Simulation summary

HSEsol+SOC run on Sr4Au4BiSb (space group P4/m) (remark: doubtful: it includes the strain energy of another functional's geometry) finished: energy of mixing from Sr2Au2Bi and Sr2Au2Sb in the P4/mbm structure = 7.361 meV/atom